Relaxed structures from a DFT study of the As vacancy at the As core of the perfect 60° dislocation in GaAs (F-43m)

They can include metastable forms and reference structures, such as a clean host or a free molecule. Learned potentials proposed many of the starting structures, and made any amorphous part.

The defect in the perfect supercell (As287Ga288, charge -3), relaxed in r2SCAN:
575
Lattice="20.8284 -19.6372 0 20.8284 19.6372 0 0 0 16.0337" pbc="T T T"
As 20.822 -17.182 0.004
Ga 23.131 -16.364 0.005
As 16.196 -13.904 0.003
As 23.135 -13.909 0.003
Ga 18.506 -13.087 0.004
Ga 25.448 -13.088 0.004
As 11.567 -10.633 0.003
As 18.509 -10.631 0.003
As 25.45 -10.637 0.003
Ga 13.88 -9.816 0.003
Ga 20.824 -9.814 0.002
Ga 27.765 -9.806 0.003
As 13.881 -7.359 0.003
As 20.825 -7.361 0.001
As 27.77 -7.364 0.001
Ga 9.251 -6.542 0.004
Ga 16.196 -6.542 0.002
Ga 23.143 -6.544 0
As 9.253 -4.086 0.004
As 16.198 -4.087 0.002
As 23.143 -4.09 -0.002
Ga 4.619 -3.271 0.006
Ga 11.567 -3.267 0.003
Ga 18.515 -3.271 0
As 4.623 -0.816 0.005
As 11.569 -0.813 0.003
As 18.517 -0.816 0.001
As 39.337 -0.818 0.007
Ga 6.935 0.004 0.004
Ga 13.885 0.007 0.002
Ga 41.639 -0.003 0.008
As 6.938 2.457 0.003
As 13.885 2.46 0.003
As 20.833 2.455 0.001
As 34.712 2.455 0.002
Ga 9.253 3.281 0.004
Ga 16.202 3.279 0.003
Ga 37.013 3.273 0.003
As 9.254 5.73 0.003
As 16.198 5.73 0.008
As 23.145 5.725 0.003
As 30.084 5.728 0
Ga 25.462 6.541 0
Ga 32.397 6.545 0.001
Ga 11.569 6.561 0.007
Ga 18.512 6.554 0.007
As 11.569 9.004 0.006
As 18.508 9.005 0.012
As 25.455 8.999 0.005
Ga 13.892 9.819 0.035
Ga 20.821 9.823 0.009
Ga 27.768 9.819 0.003
As 20.82 12.277 0.013
As 27.766 12.276 0.005
Ga 16.167 13.114 0.017
Ga 23.131 13.093 0.009
As 23.138 15.548 0.009
Ga 18.515 16.357 0.036
As 37.057 -4.074 0.061
As 13.878 12.239 0.06
As 33.474 -4.035 1.742
Ga 29.035 -3.335 1.848
Ga 31.335 -0.081 1.847
Ga 19.654 -16.37 2.007
As 19.663 -13.911 2.007
As 26.612 -13.904 2.007
Ga 15.035 -13.092 2.006
Ga 21.975 -13.091 2.007
As 15.037 -10.633 2.007
As 21.98 -10.636 2.007
As 28.933 -10.627 2.004
Ga 10.41 -9.817 2.007
Ga 17.35 -9.816 2.007
Ga 24.295 -9.814 2.005
Ga 31.247 -9.775 2.003
As 10.409 -7.36 2.008
As 17.352 -7.36 2.007
As 24.297 -7.362 2.005
As 31.259 -7.337 1.979
Ga 12.723 -6.541 2.007
Ga 19.669 -6.543 2.005
Ga 26.617 -6.538 1.992
Ga 33.577 -6.438 2.036
As 5.781 -4.087 2.011
As 12.724 -4.086 2.007
As 19.67 -4.089 2.005
As 26.661 -4.089 1.978
Ga 8.094 -3.268 2.009
Ga 15.04 -3.268 2.005
Ga 21.991 -3.275 2.001
Ga 35.774 -3.33 2.036
As 28.979 -0.855 1.967
As 1.154 -0.817 2.011
As 8.096 -0.814 2.008
As 15.042 -0.814 2.006
As 21.994 -0.819 2.001
As 35.849 -0.845 1.979
Ga 3.462 0.002 2.01
Ga 10.41 0.007 2.008
Ga 17.36 0.003 2.005
Ga 24.32 -0.011 1.992
Ga 38.144 -0.02 2.003
As 24.309 2.449 2
As 31.255 2.408 1.979
As 38.175 2.445 2.004
As 3.468 2.458 2.008
As 10.412 2.459 2.008
As 17.358 2.457 2.008
Ga 5.78 3.28 2.008
Ga 12.727 3.282 2.009
Ga 19.675 3.275 2.005
Ga 26.631 3.259 1.992
Ga 33.549 3.266 1.993
As 12.728 5.731 2.01
As 19.671 5.73 2.01
As 26.617 5.721 2.003
As 33.552 5.728 2.006
Ga 15.048 6.543 2.022
Ga 21.987 6.546 2.007
Ga 28.932 6.543 2.002
Ga 8.099 6.562 2.006
As 15.047 8.984 2.033
As 21.982 9.002 2.012
As 28.925 9.002 2.007
Ga 17.351 9.83 2.021
Ga 24.296 9.819 2.009
As 17.346 12.28 2.02
As 24.295 12.275 2.012
Ga 19.657 13.093 2.022
Ga 26.607 13.095 2.009
As 19.688 15.547 2.034
Ga 21.988 16.363 2.024
As 30.12 -4.083 3.95
Ga 32.487 -3.337 3.86
As 32.402 -0.855 3.949
As 20.821 -17.184 4.011
Ga 23.132 -16.363 4.012
As 16.193 -13.914 4.01
As 23.138 -13.908 4.011
Ga 18.503 -13.094 4.01
Ga 25.453 -13.084 4.01
As 11.566 -10.635 4.011
As 18.508 -10.636 4.011
As 25.457 -10.632 4.009
Ga 13.879 -9.817 4.011
Ga 20.822 -9.817 4.01
Ga 27.775 -9.803 4.005
As 13.88 -7.361 4.011
As 20.825 -7.362 4.01
As 27.782 -7.355 4
Ga 9.251 -6.541 4.012
Ga 16.195 -6.543 4.01
Ga 23.143 -6.544 4.006
Ga 30.11 -6.529 3.979
As 9.253 -4.086 4.013
As 16.195 -4.087 4.009
As 23.158 -4.089 3.999
As 37.023 -4.088 4.028
Ga 4.627 -3.27 4.02
Ga 11.567 -3.267 4.011
Ga 18.512 -3.271 4.007
Ga 25.492 -3.284 3.975
As 4.626 -0.815 4.014
As 11.57 -0.813 4.012
As 18.517 -0.817 4.008
As 25.481 -0.825 3.991
As 39.331 -0.821 4.009
Ga 6.937 0.007 4.013
Ga 13.885 0.006 4.011
Ga 20.836 -0.001 4.004
Ga 27.817 -0.033 3.959
Ga 34.705 -0.031 3.98
Ga 41.639 -0.005 4.013
As 27.785 2.434 3.992
As 34.707 2.44 4
As 6.941 2.461 4.012
As 13.886 2.458 4.013
As 20.832 2.455 4.009
Ga 30.106 3.243 3.976
Ga 9.255 3.284 4.012
Ga 16.204 3.273 4.017
Ga 23.152 3.268 4.003
Ga 37.013 3.261 4.005
As 9.257 5.736 4.011
As 16.203 5.722 4.025
As 23.144 5.726 4.01
As 30.087 5.712 4
Ga 25.461 6.541 4.006
Ga 32.396 6.543 4.007
Ga 11.572 6.564 4.012
Ga 18.515 6.551 4.018
As 11.57 9.011 4.009
As 18.512 9.003 4.024
As 25.455 8.999 4.013
Ga 13.887 9.834 4.026
Ga 20.825 9.82 4.021
Ga 27.767 9.822 4.01
As 13.881 12.275 4.027
As 20.824 12.274 4.024
As 27.766 12.278 4.013
Ga 16.188 13.099 4.032
Ga 23.135 13.092 4.02
As 23.147 15.547 4.027
Ga 18.499 16.358 4.027
Ga 19.657 -16.37 6.015
As 19.664 -13.911 6.015
As 26.612 -13.904 6.015
Ga 15.035 -13.097 6.013
Ga 21.977 -13.09 6.015
As 15.036 -10.637 6.015
As 21.982 -10.635 6.014
As 28.93 -10.627 6.013
Ga 10.409 -9.817 6.014
Ga 17.349 -9.819 6.014
Ga 24.299 -9.813 6.012
Ga 31.249 -9.799 6.015
As 10.409 -7.36 6.016
As 17.351 -7.362 6.014
As 24.303 -7.36 6.01
As 31.246 -7.352 6.008
Ga 12.723 -6.542 6.015
Ga 19.667 -6.545 6.012
Ga 26.627 -6.543 6.002
Ga 33.569 -6.533 6.031
As 5.786 -4.087 6.023
As 12.725 -4.086 6.015
As 19.67 -4.09 6.008
As 26.633 -4.089 5.993
As 33.546 -4.084 5.984
Ga 8.097 -3.267 6.019
Ga 15.04 -3.269 6.014
Ga 21.991 -3.275 5.998
Ga 28.969 -3.29 5.96
Ga 35.862 -3.29 6.032
As 1.15 -0.818 6.019
As 8.098 -0.812 6.017
As 15.043 -0.815 6.015
As 21.995 -0.819 6.005
As 28.943 -0.83 5.989
As 35.86 -0.826 6.008
Ga 3.461 0.002 6.018
Ga 10.412 0.009 6.016
Ga 17.362 0 6.015
Ga 24.32 -0.01 5.995
Ga 31.271 -0.035 5.96
Ga 38.168 -0.014 6.016
As 24.308 2.449 6.005
As 31.246 2.435 5.994
As 38.176 2.448 6.014
As 3.466 2.457 6.016
As 10.414 2.462 6.016
As 17.361 2.453 6.019
Ga 5.78 3.28 6.016
Ga 12.729 3.284 6.017
Ga 19.677 3.274 6.015
Ga 26.63 3.258 5.995
Ga 33.556 3.257 6.003
As 12.728 5.735 6.018
As 19.673 5.729 6.021
As 26.617 5.719 6.007
As 33.552 5.721 6.011
Ga 21.989 6.545 6.017
Ga 28.931 6.542 6
Ga 8.1 6.56 6.015
Ga 15.044 6.556 6.027
As 15.04 9.005 6.034
As 21.984 9 6.024
As 28.925 9.001 6.01
Ga 17.353 9.826 6.03
Ga 24.298 9.817 6.019
As 17.352 12.276 6.036
As 24.296 12.273 6.024
Ga 19.662 13.093 6.031
Ga 26.608 13.094 6.019
As 19.664 15.548 6.035
Ga 21.974 16.363 6.028
As 20.82 -17.184 8.021
Ga 23.132 -16.363 8.02
As 16.192 -13.913 8.019
As 23.138 -13.908 8.02
Ga 18.504 -13.094 8.019
Ga 25.453 -13.084 8.019
As 11.566 -10.636 8.018
As 18.507 -10.637 8.018
As 25.456 -10.632 8.018
Ga 13.88 -9.817 8.018
Ga 20.822 -9.818 8.017
Ga 27.775 -9.807 8.019
As 13.88 -7.36 8.019
As 20.825 -7.363 8.016
As 27.775 -7.357 8.016
Ga 9.252 -6.542 8.021
Ga 16.195 -6.543 8.018
Ga 23.144 -6.545 8.013
Ga 30.099 -6.538 8.018
As 9.255 -4.086 8.022
As 16.198 -4.088 8.017
As 23.138 -4.091 8.004
As 30.087 -4.086 7.998
Ga 4.622 -3.27 8.025
Ga 11.569 -3.267 8.02
Ga 18.516 -3.273 8.014
Ga 25.46 -3.28 7.992
Ga 32.417 -3.287 8.017
As 4.625 -0.815 8.022
As 11.57 -0.813 8.02
As 18.52 -0.818 8.017
As 25.466 -0.822 8.003
As 32.394 -0.823 7.998
As 39.331 -0.82 8.026
Ga 6.937 0.006 8.021
Ga 13.886 0.007 8.019
Ga 20.84 -0.003 8.012
Ga 27.792 -0.015 7.998
Ga 34.709 -0.017 8.018
Ga 41.641 -0.005 8.024
As 27.777 2.447 8.004
As 34.707 2.447 8.017
As 6.941 2.461 8.02
As 13.887 2.459 8.02
As 20.835 2.453 8.017
Ga 9.255 3.284 8.02
Ga 16.203 3.278 8.023
Ga 23.155 3.266 8.013
Ga 30.092 3.272 7.992
Ga 37.017 3.263 8.019
As 9.256 5.736 8.021
As 16.201 5.73 8.029
As 23.147 5.723 8.019
As 30.082 5.731 8.005
Ga 25.464 6.538 8.015
Ga 32.398 6.542 8.014
Ga 11.572 6.562 8.023
Ga 18.515 6.553 8.027
As 11.57 9.011 8.025
As 18.51 9.006 8.036
As 25.457 8.996 8.021
Ga 13.885 9.839 8.039
Ga 20.824 9.821 8.029
Ga 27.77 9.818 8.017
As 20.82 12.275 8.037
As 27.768 12.275 8.021
Ga 16.189 13.098 8.042
Ga 23.133 13.092 8.029
As 23.139 15.547 8.031
Ga 18.493 16.358 8.04
As 37.007 -4.086 8.058
As 13.873 12.29 8.056
Ga 19.657 -16.369 10.026
As 19.663 -13.911 10.024
As 26.611 -13.905 10.024
Ga 15.036 -13.092 10.023
Ga 21.976 -13.091 10.024
As 15.037 -10.634 10.022
As 21.979 -10.636 10.022
As 28.927 -10.628 10.026
Ga 10.411 -9.817 10.022
Ga 17.351 -9.817 10.022
Ga 24.295 -9.815 10.022
Ga 31.245 -9.798 10.033
As 10.41 -7.36 10.024
As 17.352 -7.361 10.022
As 24.297 -7.362 10.02
As 31.241 -7.351 10.033
Ga 12.724 -6.541 10.023
Ga 19.669 -6.545 10.021
Ga 26.618 -6.544 10.024
As 5.783 -4.089 10.028
As 12.726 -4.086 10.024
As 19.67 -4.09 10.018
As 26.593 -4.091 10
Ga 8.095 -3.268 10.026
Ga 15.042 -3.268 10.022
Ga 21.99 -3.275 10.015
Ga 28.914 -3.285 10.004
As 1.151 -0.818 10.028
As 8.097 -0.814 10.025
As 15.044 -0.814 10.023
As 21.994 -0.819 10.017
As 28.932 -0.822 10.007
As 35.857 -0.823 10.034
Ga 3.462 0.001 10.026
Ga 10.411 0.008 10.024
Ga 17.362 0.002 10.022
Ga 24.318 -0.01 10.016
Ga 31.248 0.017 10.003
Ga 38.165 -0.01 10.034
As 24.309 2.449 10.017
As 3.467 2.457 10.024
As 10.413 2.46 10.024
As 17.361 2.455 10.025
As 31.234 2.474 10
As 38.175 2.451 10.027
Ga 5.78 3.279 10.024
Ga 12.729 3.283 10.024
Ga 19.678 3.273 10.023
Ga 26.63 3.26 10.017
Ga 33.555 3.266 10.025
As 12.728 5.733 10.027
As 19.674 5.728 10.028
As 26.618 5.721 10.019
As 33.552 5.728 10.021
Ga 21.99 6.544 10.025
Ga 28.931 6.544 10.017
Ga 8.098 6.559 10.026
Ga 15.042 6.559 10.032
As 15.035 9.009 10.044
As 21.985 8.999 10.031
As 28.926 9.002 10.021
Ga 17.346 9.835 10.04
Ga 24.298 9.816 10.026
As 24.297 12.273 10.03
Ga 19.65 13.096 10.041
Ga 26.608 13.093 10.026
As 19.658 15.55 10.046
Ga 21.97 16.363 10.034
Ga 33.556 -6.513 10.075
As 33.508 -4.059 10.079
Ga 35.838 -3.285 10.076
As 17.334 12.288 10.058
As 20.822 -17.183 12.03
Ga 23.132 -16.364 12.028
As 16.193 -13.907 12.027
As 23.137 -13.908 12.028
Ga 18.505 -13.09 12.028
Ga 25.45 -13.086 12.028
As 11.567 -10.633 12.027
As 18.508 -10.634 12.027
As 25.451 -10.634 12.027
Ga 13.881 -9.816 12.027
Ga 20.823 -9.816 12.027
Ga 27.768 -9.806 12.031
As 13.881 -7.359 12.027
As 20.824 -7.362 12.025
As 27.773 -7.356 12.029
Ga 9.252 -6.542 12.029
Ga 16.196 -6.542 12.027
Ga 23.142 -6.544 12.025
Ga 30.099 -6.523 12.05
As 9.254 -4.086 12.029
As 16.198 -4.087 12.026
As 23.14 -4.09 12.02
As 30.026 -4.074 12.009
Ga 4.62 -3.272 12.031
Ga 11.568 -3.267 12.028
Ga 18.516 -3.272 12.024
Ga 25.465 -3.28 12.024
As 4.623 -0.816 12.03
As 11.57 -0.812 12.028
As 18.518 -0.817 12.026
As 25.471 -0.823 12.019
As 32.362 -0.768 12.008
As 39.333 -0.817 12.038
Ga 6.936 0.005 12.029
Ga 13.886 0.007 12.027
Ga 20.838 -0.002 12.024
Ga 27.805 -0.024 12.039
Ga 41.64 -0.005 12.031
As 27.78 2.442 12.02
As 34.706 2.449 12.031
As 6.939 2.458 12.028
As 13.886 2.46 12.029
As 20.834 2.454 12.027
Ga 9.254 3.282 12.028
Ga 16.203 3.279 12.029
Ga 23.154 3.267 12.025
Ga 30.095 3.269 12.024
Ga 37.014 3.27 12.032
As 9.255 5.732 12.03
As 16.2 5.73 12.033
As 23.146 5.724 12.028
As 30.083 5.73 12.021
Ga 25.463 6.54 12.026
Ga 32.397 6.546 12.027
Ga 11.571 6.562 12.03
Ga 18.514 6.553 12.033
As 11.566 9.007 12.037
As 18.509 9.005 12.04
As 25.456 8.998 12.03
Ga 20.822 9.822 12.035
Ga 27.769 9.819 12.028
Ga 13.877 9.858 12.047
As 20.82 12.276 12.04
As 27.768 12.275 12.03
Ga 23.132 13.091 12.034
As 23.138 15.547 12.035
Ga 18.47 16.358 12.049
As 36.981 -4.059 12.111
Ga 32.326 -3.221 12.133
Ga 34.695 -0.022 12.05
As 13.84 12.303 12.108
Ga 16.154 13.123 12.062
Ga 19.668 -16.351 14.034
As 19.671 -13.897 14.033
As 26.601 -13.917 14.033
Ga 15.036 -13.09 14.033
Ga 21.981 -13.083 14.032
As 28.907 -10.654 14.034
As 15.038 -10.632 14.032
As 21.982 -10.631 14.031
Ga 10.411 -9.816 14.032
Ga 17.351 -9.815 14.032
Ga 24.296 -9.812 14.032
Ga 31.216 -9.819 14.039
As 10.41 -7.359 14.033
As 17.352 -7.36 14.031
As 24.296 -7.361 14.028
Ga 12.724 -6.541 14.032
Ga 19.669 -6.544 14.03
Ga 26.615 -6.538 14.038
As 5.782 -4.088 14.035
As 12.726 -4.086 14.032
As 19.67 -4.089 14.029
As 26.616 -4.088 14.023
Ga 33.577 -4.107 13.977
Ga 8.094 -3.268 14.034
Ga 15.041 -3.268 14.031
Ga 21.99 -3.275 14.028
As 1.148 -0.82 14.036
As 8.097 -0.813 14.033
As 15.043 -0.814 14.031
As 21.993 -0.819 14.027
As 28.966 -0.845 14.022
Ga 3.457 -0.002 14.034
Ga 10.411 0.008 14.032
Ga 17.361 0.003 14.03
Ga 24.318 -0.011 14.027
Ga 38.175 0.025 14.039
As 24.309 2.449 14.027
As 3.462 2.452 14.033
As 10.412 2.46 14.033
As 17.36 2.456 14.033
As 31.24 2.454 14.023
As 38.193 2.479 14.035
Ga 5.773 3.271 14.033
Ga 12.727 3.284 14.033
Ga 19.677 3.275 14.031
Ga 26.632 3.261 14.028
Ga 33.549 3.27 14.039
As 12.726 5.734 14.035
As 19.672 5.729 14.036
As 26.618 5.722 14.029
As 33.553 5.732 14.03
Ga 8.085 6.542 14.033
Ga 21.988 6.546 14.033
Ga 28.932 6.544 14.029
Ga 15.042 6.56 14.036
As 15.035 9.006 14.046
As 21.983 9.001 14.038
As 28.926 9.002 14.032
Ga 17.345 9.834 14.044
Ga 24.297 9.818 14.035
As 17.34 12.283 14.05
As 24.295 12.274 14.038
Ga 19.65 13.096 14.044
Ga 26.607 13.093 14.035
As 19.661 15.55 14.047
Ga 21.968 16.361 14.038
As 31.201 -7.399 14.059
Ga 28.967 -3.33 14.11
As 35.89 -0.768 14.059
Ga 31.308 -0.016 14.108
Ga 33.483 -6.496 14.163
Ga 35.796 -3.219 14.168
Ga 30.063 -6.44 16.026
As 30.366 -4.036 15.961
Ga 25.47 -3.287 16.027
As 32.439 -1.1 15.959
As 25.476 -0.826 16.026
Ga 20.837 -0.002 16.032
Ga 27.813 -0.029 16.015
Ga 34.605 -0.015 16.026
As 27.785 2.44 16.026
Ga 23.153 3.268 16.031
Ga 30.103 3.266 16.028
